Calculated properties

Q: What does r²SCAN on HSE06 geometries give for a pair made of beryllium at the silicon position and boron at the carbon position in 4H-carborundum (4H polytype, charge 0, spin 1/2, on the hexagonal site of Si and the quasi-cubic site of C, about Cs symmetry, nucleus: C with 4 Si at 1.87 to 1.90 Å, 3.12 Å from the atom with the most spin, mean of 2 alike) (remark: this charge is never the stable one; probably depends on the cell's size; in a test radical the isotropic part was over 25% off the all-electron value)?
A: The ¹³C isotropic hyperfine parameter a<sub>iso</sub> is 5.87 MHz and the b(¹³C) (where A∥ = a + 2b) is 4.23 MHz.